Computed values

rubidium permanganate in Pnma, no. 62 / r²SCAN / energy spacing of the two uppermost valence bands: 0.00 eV
LaAgSe2 in P212121 / r2SCAN+rVV10 / energy spacing of the two uppermost valence bands: 0.19 eV